Y2PtTe [#160] | GGA-PBEsol | incompressibility: 74 GPa
Hf2Ti3VN6 [#164] | GGA-PBEsol | incompressibility: 291 GPa
V4ZnC2S [P-6m2] | SevenNet-0 (machine-learned potential) | incompressibility: 145 GPa
Ga2AlPAs2 [#156] | PET-OMat-S (machine-learned potential) | incompressibility: 66 GPa
YCuAl [#12] | MACE-MPA-0 (machine-learned potential) | incompressibility: 72 GPa
Na2CdSiSe4 [#121] | GGA-PBEsol | incompressibility: 30 GPa
AgCaScF6 [#143] | r²SCAN | incompressibility: 107 GPa
CaMg3Au4 [#123] | GGA-PBEsol | incompressibility: 79 GPa
CaAl2SiSn [#156] | HSE06 | incompressibility: 56 GPa
CdPb3S4 [#221] | MACE-MPA-0 (machine-learned potential) | incompressibility: 51 GPa
InGa5P3Sb3 [#156] | MACE-MPA-0 (machine-learned potential) | incompressibility: 51 GPa
LaScRhSi2 [#119] | GGA-PBEsol | incompressibility: 116 GPa